Simulation summary

formula; system; method; remark; result
dried amorphous SiO2, with strained, exposed Si and 1.4 free OH per nm²; "Zr atom (in C9H24N3Zr; bonded to 3 N, and to 3 O of the surface) of reacted Zr(NEtMe)4 (split into C9H24N3Zr (on O and Si) and C3H8N (on Si)), coverage 0.69 per nm²"; r2SCAN+rVV10; "one small patch, and a learned potential made the glass; the surface is metastable, as it has a lower form; other products may be lower"; "Zr-N bond length (min) 2.04 Å; longest Zr–N bond 2.51 Å; smallest r(Zr–O) to a substrate atom 2.05 Å; distance from Zr to the farthest surface O atom bonded to it 2.58 Å; Δz above the uppermost heavy atom of the adsorbate-free surface 0.8 Å"
Si32P4O74 model of phosphosilicate glass with one phosphorus atom per eight silicon atoms; one HF molecule, at the minimum-energy site of one simulation cell, centre 2.61 Å from the closest atom of the guest-free glass, closest contact H···O = 1.53 Å; r2SCAN+rVV10; "not checked against measurements; the glass is a bond-switching model"; "energy of solution from the gas phase (negative if energetically favourable) -0.74 eV; ΔZPE of dissolution 0.08 eV"